Simulation summary

At the r2SCAN level, YIrGa (space group Pnma) shows an elastic stiffness C11 of 178 GPa, an elastic stiffness C12 of 103 GPa, an elastic stiffness C13 of 91.5 GPa, an elastic stiffness C22 of 186 GPa, an elastic stiffness C23 of 131 GPa and an elastic stiffness C33 of 195 GPa.

According to r2SCAN, YNi4P3 (space group P4/mmm) has an elastic stiffness C11 of 285 GPa, an elastic stiffness C12 of 88.7 GPa, an elastic stiffness C13 of 123 GPa, an elastic stiffness C33 of 266 GPa, an elastic stiffness C44 of 90.6 GPa and an elastic stiffness C66 of 59.9 GPa.

According to r2SCAN, KAlP4O12 (space group C2/m) has an elastic stiffness C44 of 24.2 GPa, an elastic stiffness C55 of 38.0 GPa, an elastic stiffness C66 of 10.1 GPa, an elastic stiffness C15 of 17.8 GPa, an elastic stiffness C25 of 7.8 GPa and an elastic stiffness C35 of -4.7 GPa.

According to r2SCAN, CaPd2In2 (space group P21/m) has an elastic stiffness C44 of 31.6 GPa, an elastic stiffness C55 of 18.0 GPa, an elastic stiffness C66 of 23.1 GPa, an elastic stiffness C15 of 1.5 GPa, an elastic stiffness C25 of -5.9 GPa and an elastic stiffness C35 of -6.7 GPa.

At the r2SCAN+rVV10 level, CaLaTe2 (space group R-3m) shows an elastic stiffness C11 of 84.8 GPa, an elastic stiffness C12 of 25.5 GPa, an elastic stiffness C13 of 39.6 GPa, an elastic stiffness C33 of 72.0 GPa, an elastic stiffness C44 of 42.8 GPa and an elastic stiffness C14 of 19.0 GPa.

At the r2SCAN+rVV10 level, RuMo2Te4 (space group P1) shows an elastic stiffness C44 of 13.1 GPa, an elastic stiffness C55 of 15.1 GPa, an elastic stiffness C66 of 16.3 GPa, an elastic stiffness C14 of 1.5 GPa, an elastic stiffness C15 of 0.1 GPa and an elastic stiffness C16 of -0.3 GPa.

According to r2SCAN, Nd5As2O10Cl (space group C2/m) has an elastic stiffness C44 of 17.9 GPa, an elastic stiffness C55 of 44.3 GPa, an elastic stiffness C66 of 51.2 GPa, an elastic stiffness C15 of 12.1 GPa, an elastic stiffness C25 of 2.0 GPa and an elastic stiffness C35 of 13.2 GPa.

According to r2SCAN+rVV10, C9H14CuF3O3S (space group P-1) has an elastic stiffness C44 of 6.9 GPa, an elastic stiffness C55 of 6.4 GPa, an elastic stiffness C66 of 6.5 GPa, an elastic stiffness C14 of 0.9 GPa, an elastic stiffness C15 of 1.0 GPa and an elastic stiffness C16 of -0.8 GPa.

According to r2SCAN, LaY4Sc (space group C2/m) has an elastic stiffness C11 of 62.0 GPa, an elastic stiffness C12 of 29.2 GPa, an elastic stiffness C13 of 17.7 GPa, an elastic stiffness C22 of 47.9 GPa, an elastic stiffness C23 of 29.6 GPa and an elastic stiffness C33 of 60.3 GPa.

At the r2SCAN level, Y2ScSbO7 (space group Imma) shows an elastic stiffness C44 of 104 GPa, an elastic stiffness C55 of 94.3 GPa and an elastic stiffness C66 of 112 GPa.

According to r2SCAN+rVV10, MoSeS (space group P-3m1) has an elastic stiffness C11 of 207 GPa, an elastic stiffness C12 of 52.1 GPa, an elastic stiffness C13 of 11.0 GPa, an elastic stiffness C33 of 49.1 GPa, an elastic stiffness C44 of 15.1 GPa and an elastic stiffness C14 of 0.0 GPa.

According to r2SCAN, La2Pd2Ag3 (space group C2/m) has an elastic stiffness C11 of 122 GPa, an elastic stiffness C12 of 66.2 GPa, an elastic stiffness C13 of 63.8 GPa, an elastic stiffness C22 of 104 GPa, an elastic stiffness C23 of 75.9 GPa and an elastic stiffness C33 of 99.6 GPa.

At the r2SCAN+U level, MgFeAlCr3O8 (space group P1) shows an elastic stiffness C24 of -2.7 GPa, an elastic stiffness C25 of -6.2 GPa, an elastic stiffness C26 of 2.4 GPa, an elastic stiffness C34 of -4.1 GPa, an elastic stiffness C35 of -0.9 GPa and an elastic stiffness C36 of 2.2 GPa.

At the r2SCAN level, Cs2AgZn(SCN)5 (space group Pmn21) shows an elastic stiffness C44 of 6.7 GPa, an elastic stiffness C55 of 4.7 GPa and an elastic stiffness C66 of 6.4 GPa.

At the r2SCAN+U level, Na2Mn(SO4)2 (space group C2/c) shows an elastic stiffness C11 of 88.2 GPa, an elastic stiffness C12 of 32.7 GPa, an elastic stiffness C13 of 28.6 GPa, an elastic stiffness C22 of 74.0 GPa, an elastic stiffness C23 of 28.9 GPa and an elastic stiffness C33 of 82.5 GPa.

At the r2SCAN level, Ba3Ag2Zn4 (space group C2/m) shows an elastic stiffness C44 of 7.7 GPa, an elastic stiffness C55 of 10.0 GPa, an elastic stiffness C66 of 7.9 GPa, an elastic stiffness C15 of -4.6 GPa, an elastic stiffness C25 of -5.3 GPa and an elastic stiffness C35 of -4.4 GPa.